Formula & Symmetry & System & Functional & Remark & Result \\
\hline
Al$_2$GaAg$_9$ & P4/mmm & - & r2SCAN & - & states at the Fermi level 0.27 per eV per atom \\
RbPuF6 & R-3 & - & r2SCAN & - & formation energy -3.41 eV per atom \\
In$_2$SrAs$_2$O$_7$ & R32 & - & r2SCAN & - & distance to the next valence band 0.08 eV \\
TaAg$_3$F$_8$ & C222 & - & r2SCAN+rVV10 & - & nearest neighbours (Ta–F) 1.89 Å; nearest neighbours (Ag–F) 2.11 Å \\
Zn$_9$Pd$_2$Ca$_3$ & Immm & - & r2SCAN & - & unscreened plasma energy of free electrons 4.80 eV; least unscreened plasma energy over polarisations 4.02 eV; lowest plasmon 11.92 eV; plasmonic quality −ε1/ε2 at 633 nm 1.1; sunlight absorbed by an opaque piece 26 %; daylight through a 10 nm film 32 % \\
C$_2$H$_{12}$FFeN$_6$O$_8$S$_2$ & C2/c & - & HSE06 & - & calculated least direct gap 3.29 eV \\
AgLaBaTe$_2$Se & Cmcm & - & r2SCAN+rVV10 & - & electrons per atom (filled shells, Ag 4d) 9.8; band centre from the valence band top (filled shells, Ag 4d) -3.93 eV; electrons per atom (filled shells, Ba 5p) 6.0; band centre from the valence band top (filled shells, Ba 5p) -13.08 eV; electrons per atom (filled shells, La 5d) 1.9; electrons per atom (filled shells, La 4f) 0.2 \\
Sn$_2$CaRb$_3$Cl$_9$ & P$\bar{3}$m1 & - & HSE06 & - & calculated band gap 3.08 eV \\
SnAlAg$_2$ & P4/mmm & - & r2SCAN & - & permittivity at 633 nm (ε1) -25; permittivity at 633 nm (ε2) 26 \\
Cu$_3$MnP$_4$O$_{16}$ & Pm & - & r2SCAN+U & elastically unstable & density 3.44 g/cm³ \\
In7GaBi4 & C2/m & - & r2SCAN+rVV10 & - & resistivity times mean free path along worst axis 29.5 ×10⁻¹⁶ Ω m² \\
HfZr2InC & P4/mmm & - & r2SCAN & - & resistivity times mean free path along worst axis 19.1 ×10⁻¹⁶ Ω m² \\
AlMo$_2$TiC$_2$ MAX phase & - & - & r2SCAN & - & states at the Fermi level 0.48 per eV per atom \\
PtNiTeO$_6$ & P4$_2$nm & - & r2SCAN+U & - & energy above hull 0.0 meV/atom; density 8.13 g/cm³; formation energy with spin-orbit coupling -1.074 eV/atom \\
ZnAu$_4$Ba$_7$ & Cm & - & r2SCAN & - & resistivity times mean free path along worst axis 50.9 ×10⁻¹⁶ Ω m²; spin polarisation of current -1 % \\
Ir$_2$CrScSb$_2$ & Pmn2$_1$ & - & r2SCAN & - & calculated band gap with spin-orbit coupling 0.00 eV \\
BiZrHfP & P$\bar{6}$m2 & - & r2SCAN & - & nearest neighbours (Hf–P) 2.57 Å; nearest neighbours (Zr–P) 2.61 Å; nearest neighbours (Hf–Bi) 3.01 Å; nearest neighbours (Zr–Bi) 3.03 Å \\
Ga$_6$Ir$_7$Zr$_4$ & Im$\bar{3}$m & Mössbauer hyperfine parameters of 193Ir & r2SCAN & - & mean isomer shift against Ir metal 0.18 mm/s \\
GaPd$_6$Fe$_2$ & C2/m & - & r2SCAN & - & mean Bader basin volume (Fe) 10.7 Å³; mean Bader basin volume (Pd) 15.9 Å³; mean Bader basin volume (Ga) 12.4 Å³ \\
Pt$_3$BBi & C2/m & - & r2SCAN & - & mean Bader charge (Pt) -0.41 e; mean Bader charge (B) 0.44 e; mean Bader charge (Bi) 0.79 e \\
Ni$_4$YCaSi$_4$ & P4/mmm & - & r2SCAN & - & mean Bader basin volume (Ca) 12.4 Å³; mean Bader basin volume (Y) 14.3 Å³; mean Bader basin volume (Ni) 14.3 Å³; mean Bader basin volume (Si) 16.3 Å³ \\
ZrFeSr$_2$O$_6$ & Fm$\bar{3}$m & - & HSE06 & - & calculated band gap 0.00 eV \\
CoScAs & Pnma & - & r2SCAN & - & nearest neighbours (Co–As) 2.38 Å; nearest neighbours (Sc–As) 2.75 Å \\
Ru$_2$Y$_3$Ge$_3$ & Cmcm & - & r2SCAN & - & absorption of a small sphere in water (400 to 700 nm) 14 μm²/μm³; absorption of a small sphere in water (700 to 1350 nm) 5.5 μm²/μm³ \\
Ir$_2$MgLa$_2$ & P4/mbm & - & r2SCAN & - & states at the Fermi level per eV per atom of its element (La 5d) 0.14; states at the Fermi level per eV per atom of its element (La 4f) 0.014; states at the Fermi level per eV per atom of its element (Ir 5d) 0.11 \\
Zr$_7$Cs$_2$CI$_{18}$ & R$\bar{3}$ & - & r2SCAN+rVV10 & - & volume 35.1 Å³ per atom \\
BaV10O15 & Cmce & - & r2SCAN+U & - & largest spin moment within a sphere 1.75 μB; best other order less best altermagnet -0.1 meV per magnetic atom \\
VAg$_3$O$_4$ & Pmn2$_1$ & - & HSE06 & - & calculated band gap 2.26 eV \\
C$_6$H$_{12}$PN$_3$S & R3m & - & r2SCAN+rVV10 & - & mean Bader basin volume (C) 8.0 Å³; mean Bader basin volume (H) 6.3 Å³; mean Bader basin volume (P) 7.8 Å³; mean Bader basin volume (N) 11.0 Å³; mean Bader basin volume (S) 35.3 Å³ \\
AlZn$_3$La$_3$ & C2/m & - & r2SCAN & - & electrons per atom (filled shells, Al 3p) 2.6; band centre from the Fermi level (filled shells, Al 3p) -1.94 eV \\
In$_2$NbZr & P4/mmm & - & r2SCAN & - & nearest neighbours (In–In) 3.02 Å; nearest neighbours (Zr–Nb) 3.02 Å \\
GaPt$_6$Mn$_5$ & Immm & - & r2SCAN & - & resistivity times mean free path along worst axis 30.8 ×10⁻¹⁶ Ω m²; spin polarisation of current -4 % \\